First-principles data

When one helium atom introduced into the amorphous Ta36Si14N50 structure (in one cell, at the highest saddle of the easiest endless path, with nearby atoms Ta 1.84, Si 2.06, N 2.17 Å away) is calculated with r²SCAN (remark: a learned potential made the glass; no mode is imaginary here, as the unstable one also moves the host), the vibrational frequency of He in the fixed host (lowest of three modes) is 293 cm⁻¹, the vibrational frequency of He in the fixed host (middle of three modes) is 482 cm⁻¹ and the vibrational frequency of He in the fixed host (highest of three modes) is 1031 cm⁻¹.